crystal & space group & system & functional & remark & result \\
\hline
methylated amorphous SiO2 (a model of SiOCH), with 2.8 Si-CH3 and 1.4 OH per nm² & - & reaction O-H* + Ru(dmbd)(CO)3 → O-Ru(CO)3(dmbd·H)* (Ru(dmbd)(CO)3 = tricarbonyl(2,3-dimethylbutadiene)ruthenium) at a full inhibitor layer of acetic acid (bound by AcOH + OH* → C2H3O2* + H2O; 0.7 per nm²), 1.45 nm² cell, gas at 10 Pa & transition-state theory on ωB97M-V//r²SCAN+rVV10 & not checked against measurements; an unconfirmed saddle; one patch of a glass that a learned potential made; the slab may have a lower form; with estimated vibrations & log10 of the first-order rate constant for reaction of the adsorbed species, in s⁻¹, at 250 °C -10.4 \\
Si0.5Ge0.5(100)-(2×1), with one H on each dimer atom, then modified (added HCl: 4.9 per nm²) & - & recoil ejection of Cl from the surface, kick along the outward normal to the Cl atom, which has 1 Cl-Si bond to the surface and is outermost, 1.22 nm² cell at 0 K, one trajectory after a recoil of 4.294 eV & r²SCAN molecular dynamics & - & restoring force on the chlorine atom at t = 10.64 fs 2.02 eV/Å; restoring force on the chlorine atom at t = 23.37 fs 2.51 eV/Å; restoring force on the chlorine atom at t = 38.77 fs 2.66 eV/Å; restoring force on the chlorine atom at t = 80.57 fs -1.61 eV/Å; restoring force on the chlorine atom at t = 131.17 fs 1.22 eV/Å \\
LuAuIn & P-62m & r2SCAN structure & r²SCAN + SOC + Boltzmann transport with a constant mean free path & the same calculation in r2SCAN missed its lab check; so anisotropic that a polycrystal's value can lie far from the mean & ordinary RH (B ∥ a, B → 0, 295 K) 2.67 ×10⁻¹⁰ m³/C; initial slope dρ_H/dB of the ordinary Hall resistivity at 295 K for B ∥ c (negative if electron-like) 58.1 ×10⁻¹⁰ m³/C; 295 K ordinary Hall coeff. (low field, avg. over directions, − for electrons, + for holes) 21.1 ×10⁻¹⁰ m³/C \\
Cu(111) (clean surface) & - & In atom (bonded to 3 C, and to 3 Cu of the surface) of intact adsorbed InMe3, adsorbate coverage of 1.14 per nm² & RPBE ΔSCF on r²SCAN+rVV10 geometries & not checked against measurements; at best metastable, as a reacted form is lower & core-level In 3d5/2 binding-energy shift (relative to In bonded to 3 C in gaseous InMe3, after adding the adsorbate-free surface's work function) -2.70 eV \\
an isolated pair of neutral P and La atoms & - & lowest electronic state found, relative to the separate atoms & scalar-relativistic ωB97M-V & not checked against measurements & pair interaction energy at an interatomic distance of 0.6 Å 866.0 eV; pair interaction energy at an interatomic distance of 0.7 Å 519.4 eV; pair interaction energy at an interatomic distance of 0.8 Å 331.2 eV; pair interaction energy at an interatomic distance of 0.9 Å 224.8 eV; pair interaction energy at an interatomic distance of 1 Å 154.9 eV; pair interaction energy at an interatomic distance of 1.1 Å 105.5 eV \\
glassy InGaZnO4 & - & O atom (neighbours Ga at 1.85 Å (which has 4 O), In at 2.19 Å (6 O), In at 2.23 Å (6 O), In at 2.63 Å (6 O); 3.93 Å from the defect) at an O vacancy (charge +2; the missing O was bonded to 2 Ga and 1 Zn; nearest metals Ga at 2.3 Å, Zn at 2.4 Å, Ga at 2.4 Å, Ga at 3.1 Å and In at 3.5 Å) & DFT-r2SCAN & such values missed their lab check; a learned potential made the glass & C_Q(¹⁷O) 4.10 MHz; asymmetry parameter η of the electric field gradient tensor 0.07 \\
clean Si(001)-2×1 with rebonded SB steps & - & reaction PH3(g) → PH2* + H* (dissociative adsorption) at the two atoms of the upper terrace's last dimer (bare Si and bare Si), 4.73 nm² cell & RPBE//r²SCAN+rVV10 & r2SCAN+rVV10 missed its lab check on barriers; a bare dimer is flat rather than buckled in some state; the steps were kept buckled, though a level form with spins is lower in some methods & surface reaction barrier from the adsorbed reactant, E_act 0.71 eV; transition-state energy relative to the separated reactants -0.03 eV \\
bare W(110) & - & reaction [C2H5S]* + Mo(CO)6 → [C2H5S]Mo(CO)5* + CO at a full inhibitor layer of ethanethiol (bound by EtSH → C2H5S* + ½ H2; 6.1 per nm²), less one molecule per cell,, 1.48 nm² cell & rev-vdW-DF2//r²SCAN+rVV10 & not checked against measurements; other bonds change too & energy of the adsorbed products relative to the separated reactants 0.17 eV; reaction energy from the separated reactants to the separated products 0.18 eV \\
initially unpassivated molybdenum (110) surface with nitrogen adsorbed to an areal density of 3.6 atoms/nm² & - & reaction N(g) → N(surface), surface unit cell of 0.84 nm² & RPBE//r²SCAN+rVV10 & r2SCAN+rVV10 missed its lab check & average reaction energy from zero to this coverage -6.54 eV \\
B-Ta2O5 & #15 & Au_{i} & DFT-r2SCAN & - & shortest Au–O bond length, q = +5 1.96 Å; shortest Au–O bond length, q = +3 1.99 Å; shortest Au–O bond length, q = +1 2.00 Å \\
protonolysis reaction AlH(CH3)2(g) + N2H4(g) → AlH(NH2NH)(CH3)(g) + CH4(g) & - & - & ωB97M-V//ωB97X-D3(BJ) & this method missed its lab check on activation energies & enthalpy of activation at 298 K (singlet pathway, from separated reactants) 16.2 kJ/mol \\
In-Ga-Zn oxide (amorphous, 1:2:1 metal atomic ratio) & - & O atom (neighbours Zn at 1.98 Å (which has 5 O), Ga at 2.01 Å (5 O), In at 2.18 Å (5 O), In at 2.25 Å (5 O); 2.79 Å from the defect) at an O vacancy (charge +2; the missing O was bonded to 3 In; nearest metals In at 2.3 Å, In at 2.5 Å, In at 2.7 Å, Ga at 3.3 Å and Ga at 3.9 Å), broadening of 1 eV, energy axis shifted so the ZnO peak matches experiment & LAK with a full core hole on r²SCAN geometries & such values missed their lab check; a learned potential made the glass & position of the 5th of 5 absorption peaks at the O K edge 542.8 eV \\
the Σ3 (11-1)/(-1-15)[1-10] asymmetric tilt grain boundary in fcc Al & - & - & PBEsol + Landauer transport & the same calculation in r2SCAN missed its lab check & resistance–area product (RA) 0.221 fΩ m²; 1 − T̄ for electrons incident from the (11-1) grain (T̄ = mean transmission probability) 23.2 %; 1 − T̄ for electrons incident from the (-1-15) grain (T̄ = mean transmission probability) 26.5 %; Landauer conductance per unit area 1.127 ×10¹⁵ S/m² \\
hydroxylated monoclinic HfO2(-111), with 2.3 terminal OH and 2.3 bridging OH per nm² & - & surface Hf atom (bonded to 6 O, and to Cl of the adsorbate; 1.8 Å below the adsorbate-free surface's top heavy atom; one of 2 alike) beside intact adsorbed Si(nPr)Cl3, coverage 0.76 per nm² & PBEsol ΔSCF on r²SCAN+rVV10 geometries & its lab check passed, but had no case like this; at best metastable, as a reacted form is lower; less sure for a transition metal in a compound & binding energy offset of the hafnium 4f7/2 photoemission peak from the substrate's own peak 0.04 eV \\
a-Si3N4 surface bearing 4.3 NH2 groups and 4.3 NH groups per nm² & - & MoO2Cl2 adsorbed on a full inhibitor layer of methanesulfonic acid (bound by MeSO3H + NH2* → CH3SO3* + NH3; 3.4 per nm²), 1.16 nm² surface unit cell & HSE06-D3(BJ)//r²SCAN+rVV10 & not checked against measurements; one patch of a glass that a learned potential made; the slab has a lower form & molecular E_ads, negative for exothermic adsorption -0.89 eV \\
4H-SiC (space group P6₃mc) with 1.56% of the Si atoms replaced by Ga (7.6×10²⁰ cm⁻³) & - & neutral dopant in a periodic supercell, hexagonal site with 4 C neighbors, undoped r2SCAN lattice parameters, 3m site symmetry, without SOC & LAK on r²SCAN geometries & not checked against measurements; another form is close in energy, and other methods may prefer it & Fermi velocity relative to that of the undoped band, corrected for supercell zone folding 0.92; unfolded spectral weight at the Fermi level 71 %; Ga-derived fraction of the band at the Fermi level EF 5.1 %; host band weight on the substitution site before doping (at the Fermi surface) 0.4 % \\
H at the Ir(111)/TiN(111) coincidence interface with N-terminated TiN & - & solute coverage 1 atom per 1.02 nm², 16:13 coincidence cell, 13.9° rotation, TiN strained 0.8% and 0.8% & DFT-r2SCAN & not checked against measurements; an idealized interface, with no sites tried inside the TiN & surface segregation energy of an interstitial solute from bulk Ir onto the Ir fracture surface (< 0 when bound) -1.86 eV \\
~10 Å melt-quenched Ti2ON barrier between hcp Ru(0001) contacts & - & 3 small samples computed, value for the lowest in energy, bottom layer written first and top layer last, close-packed atomic rows parallel & DFT-r2SCAN & this method missed its lab check; a learned potential made the glass; the film is partly ordered & rigid-separation work at the weakest cleavage plane 3.68 J m-2; relaxed separation work at the cut weakest under rigid separation 1.73 J m-2; unrelaxed Wad, lower Ru/Ti2ON 4.75 J m-2; rigid-cut work of separation, Ti2ON/upper Ru 4.57 J m-2 \\
aqueous conversion of [Cu(C3H4N2)(H2O)5]²⁺ (octahedral, doublet, ligand bound by 1 ring N, protonated at ring N) to [Cu(C3H4N2)(H2O)4]²⁺ (square pyramidal, doublet, ligand bound by 1 ring N, protonated at ring N) & - & balanced by liquid water; ligand, in any protonation state: pyrazole & PBE0-D3(BJ)/SMD//B3LYP-D4 with no outer waters & not checked against measurements & standard Gibbs free energy change at 25 °C 4.2 kJ/mol \\
rutile GeO2 & P42/mnm & S on O's site, neutral & HSE06 (partly with r²SCAN force constants) + T-matrix & not checked against measurements & phonon frequency at the scattering resonance 3.1 THz \\
monoclinic (P21/c) HfO2 with Gd on 12.5% of the cation sites and Nb on 12.5% of the cation sites & - & stress-free, one quasi-random Hf24Gd4Nb4O64 cell & DFT-r2SCAN & not checked against measurements & total energy difference with respect to the polar Pca2_1 polymorph -32.6 meV per formula unit \\
gallium aluminum nitride (GaAl7N8) & #8 & Y_{Al}, alloy with ordered site occupancy, 2a crystallographic site with 4 adjacent nitrogen atoms, 1.90 Å away on average & DD-RSH-CAM & - & no-phonon line energy for electron trapping by the defect in charge state +1 5.27 eV; Franck–Condon relaxation energy on electron trapping by the +1 charge state 0.72 eV; average phonon energy for electron capture in charge state +1 71 meV; lower bound to the Huang-Rhys S factor for electron capture at a centre in charge state +1 10.2; classical NMP barrier (e⁻ capture, initial charge state +1) 7.19 eV; photoluminescence peak energy for radiative recombination of a conduction-band electron with the defect in charge state +1 4.55 eV \\
the first transition state in the aqueous cleavage of the Si-Sn bond of SiH2(OH)-SnH3 (a cluster model of SiGeSn) by F⁻ & - & 3 further explicit waters, etchant at 1 mol/L, direct path with no adduct; at this point: Si-F forms and Si-Sn breaks & B3LYP-D4/C-PCM & - & d(Si–Sn) for the bond to the leaving group 2.620 Å; magnitude of the imaginary vibrational frequency 132 cm-1; Si-F distance (forming bond) 2.358 Å; angle between the forming bond and the leaving-group bond 178 degrees \\
bare Ru(0001) & - & reaction [C2H3O2]* + Hf(MeCp)2Me(OMe) → Me* + [C2H3O2]Hf(MeCp)2(OMe)* (Hf(MeCp)2Me(OMe) = methoxo(methyl)bis(methylcyclopentadienyl)hafnium) at a full inhibitor layer of acetic acid (bound by AcOH → C2H3O2* + ½ H2; 7.6 per nm²), less one molecule per cell,, 1.57 nm² cell, gas at 10 Pa & transition-state theory on optB88-vdW//r²SCAN+rVV10 & not checked against measurements; a higher saddle may lie on the way; an unconfirmed saddle; with estimated vibrations & log10(net TOF / s⁻¹) at 150 °C, without competing reactions -23.5; log10(net TOF / s⁻¹) at 250 °C, without competing reactions -19.9; log10(net TOF / s⁻¹) at 350 °C, without competing reactions -17.4 \\